Formula & Space group & Case & Method & Remark & Result \\
\hline
trigonal GaSbAl$_{2}$N$_{2}$As$_{2}$ & P3m1, trigonal & superlattice with a 1 + 1 repeat & DFT-PBEsol & - & V/N 19 Å³/atom \\
Sb$_{2}$SeTe$_{2}$ & - & sheet & DFT (LDA) & doubtful & E$_{vac}$ − E$_{VBM}$ 5.5 eV \\
GaSe (gallium selenide) & - & sheet, parallel-stacked bilayer, Se on top of Ga & r²SCAN+D3(BJ) & - & electron affinity (EA) 3.7 eV \\
tetragonal CdMgGe$_{2}$As$_{4}$ & I$\bar{4}$, tetragonal & superlattice with a 1 + 1 repeat & MACE-MPA-0 (machine-learned potential) & - & V/N 26 Å³/atom \\